reaction Ir(hfac)* → Ir(CF3C(O)CC(CF3)O)* + H* on Ir(100), hfac: hexafluoroacetylacetonate; rev-vdW-DF2 (remark: this method missed its lab check); transition-state energy relative to the adsorbed reactant: 0.82 eV